Q: What does r2SCAN+rVV10 give for Tl$_{2}$KFrCl$_{8}$ (#82)?
A: The m*$_{DOS}$ (electrons) is 0.78 m_0, the N$_{C}$ (300 K) is 1.7e+19 cm⁻³, the energy separation between the two lowest conduction bands is 0.58 eV, the m$_{h}$ is 12 m_0, the hole density-of-states effective mass is 19 m_0 and the valence band effective density of states N$_{v}$ at 300 K is 2.1e+21 cm⁻³.

Q: What does r2SCAN+U give for KFe(SeO4)2 (C2/m)?
A: The average Bader charge of K is 0.91 e, the average Bader charge of Fe is 2.05 e, the average Bader charge of Se is 3.00 e and the average Bader charge of O is -1.12 e.

Q: What does r2SCAN give for SnRuFeTi (#216)?
A: The m*$_{DOS}$ (electrons) is 14 m_0, the N$_{C}$ (300 K) is 1.3e+21 cm⁻³, the energy offset of the next same-spin conduction band is 0.00 eV, the m$_{h}$ is 0.37 m_0, the hole density-of-states effective mass is 0.58 m_0 and the valence band effective density of states N$_{v}$ at 300 K is 1.1e+19 cm⁻³.

Task: estimate the r2SCAN result for AlMo$_{5}$Nb$_{6}$ (#71).
Answer: CIE L* 82, a* coordinate in CIELAB color space 1, CIE b* 4 and C* (CIELAB color) 4

Q: What does r2SCAN give for GaZn$_{2}$Mg (#123)?
A: The ⟨V$_{Bader}$⟩(Mg) is 5.9 Å³, the ⟨V$_{Bader}$⟩(Zn) is 18.8 Å³ and the ⟨V$_{Bader}$⟩(Ga) is 21.5 Å³.

Task: estimate the r2SCAN result for In$_{2}$Ba$_{3}$O$_{6}$ (#139).
Answer: bulk modulus divided by modulus of rigidity 2.40, longitudinal sound velocity v$_{L}$ 4.94 km/s, transverse sound velocity 2.56 km/s, average sound velocity 2.86 km/s, Debye temperature T$_{D}$ 329 K and κ$_{ph}$,min 0.83 W/(m K)

Q: What does r2SCAN give for Cd$_{3}$NaRb$_{4}$F$_{12}$ (#229)?
A: The rubidium 4p occupation number per atom is 6.0, the centre of gravity of the occupied Rb 4p states with respect to the Fermi energy is -7.82 eV, the cadmium 4d occupation number per atom is 9.9, the centre of gravity of the occupied Cd 4d states with respect to the Fermi energy is -5.39 eV, the fluorine 2p occupation number per atom is 5.8 and the centre of gravity of the occupied F 2p states with respect to the Fermi energy is -1.78 eV.

Q: What does r2SCAN give for K$_{2}$ThAs$_{2}$O$_{8}$ (#14)?
A: The calculated minimum direct band gap with spin-orbit coupling is 5.00 eV.